Computed values

We ran r²SCAN on FeTe (Cmme, #67) and found that its density ρ is 5.70 g/cm3, its energy relative to competing phases is -86 meV atom⁻¹ and its cohesive energy (E<sub>coh</sub>) is 3.60 eV/atom. Experiment gives FeTe (P4/nmm) a cohesive energy of 650 kJ/mol (heats of formation). Experiment gives FeTe (tetragonal, P4/nmm) a density of 6.8 g/cm³ (298 K).

We ran r²SCAN+U on rutile MoO2 (P42/mnm) and found that its density ρ is 6.13 g/cm3, its energy relative to competing phases is -94 meV atom⁻¹ and its N(E<sub>F</sub>) is 0.10 per eV per atom. When MoO2 (distorted rutile, P21/c) is measured, the density is 6.47 g/cm³.

We ran r²SCAN on TbB<sub>3</sub>O<sub>6</sub> (P1, #1) and found that its density ρ is 4.20 g/cm3.

We ran r²SCAN on Al<sub>2</sub>Co<sub>2</sub>Fe<sub>4</sub>TiSi<sub>3</sub> (P-3m1, #164) and found that its density ρ is 6.73 g/cm3, its energy relative to competing phases is 27 meV atom⁻¹, its cohesive energy (E<sub>coh</sub>) is 4.93 eV/atom and its N(E<sub>F</sub>) is 0.10 per eV per atom.

We ran r²SCAN on AgPd<sub>2</sub>HfLi<sub>2</sub> (P4/mmm, #123) and found that its density ρ is 8.99 g/cm3, its cohesive energy (E<sub>coh</sub>) is 3.92 eV/atom and its N(E<sub>F</sub>) is 0.265 per eV per atom.

We ran r²SCAN on Ta<sub>6</sub>Rb<sub>8</sub>O<sub>19</sub> (I4/m, #87) and found that its density ρ is 5.38 g/cm3, its energy relative to competing phases is -11 meV atom⁻¹ and its cohesive energy (E<sub>coh</sub>) is 6.02 eV/atom.

When Sc2Be4C5 (P-3m1) (no spin) is calculated with r²SCAN, the density ρ is 2.95 g/cm3 and the cohesive energy (E<sub>coh</sub>) is 5.87 eV/atom.

We ran r²SCAN on Zn<sub>5</sub>Pd<sub>6</sub> (I4/mmm, #139) and found that its density ρ is 10.40 g/cm3, its energy relative to competing phases is 0 meV atom⁻¹, its cohesive energy (E<sub>coh</sub>) is 3.47 eV/atom and its N(E<sub>F</sub>) is 0.23 per eV per atom.

When Tl2SiO3 (Cmc21) is calculated with r²SCAN, the density ρ is 7.45 g/cm3, the energy relative to competing phases is 31 meV atom⁻¹ and the cohesive energy (E<sub>coh</sub>) is 4.80 eV/atom.

When Pd<sub>3</sub>Te<sub>4</sub> (Fd-3m, #227) is calculated with r²SCAN, the density ρ is 7.76 g/cm3, the energy relative to competing phases is 22 meV atom⁻¹, the cohesive energy (E<sub>coh</sub>) is 3.39 eV/atom and the N(E<sub>F</sub>) is 0.60 per eV per atom.

We ran r²SCAN on Ta2N (P-3m1) and found that its density ρ is 15.58 g/cm3, its energy relative to competing phases is 122 meV atom⁻¹, its cohesive energy (E<sub>coh</sub>) is 7.81 eV/atom and its N(E<sub>F</sub>) is 0.37 per eV per atom. Measurements on Ta2N (P63/mmc) find a cohesive energy of 7.98 eV per atom (atomization enthalpy at 298 K, thermochemical cycle). Measurements on Ta2N (hexagonal) find a density of 15.81 g/cm³.

We ran r²SCAN+rVV10 on SrThP2 (R-3m) and found that its density ρ is 5.77 g/cm3 and its cohesive energy (E<sub>coh</sub>) is 5.47 eV/atom.

We ran r²SCAN on KZrBi (P4/nmm) and found that its density ρ is 5.64 g/cm3, its energy relative to competing phases is 85 meV atom⁻¹, its cohesive energy (E<sub>coh</sub>) is 3.34 eV/atom and its N(E<sub>F</sub>) is 0.60 per eV per atom.

When Zn<sub>2</sub>CdAs<sub>2</sub> (P4<sub>2</sub>/nmc, #137) is calculated with r²SCAN+rVV10, the density ρ is 5.98 g/cm3, the energy relative to competing phases is 4 meV atom⁻¹ and the cohesive energy (E<sub>coh</sub>) is 2.34 eV/atom.

When Al<sub>2</sub>Zn<sub>2</sub>Ge (I4/mmm, #139) is calculated with vdW-DF-cx, the density ρ is 5.34 g/cm3 and the N(E<sub>F</sub>) is 0.384 per eV per atom.

When InTl<sub>2</sub> (Immm, #71) is calculated with optB86b-vdW, the density ρ is 10.19 g/cm3, the energy relative to competing phases is 21 meV atom⁻¹ and the N(E<sub>F</sub>) is 0.51 per eV per atom.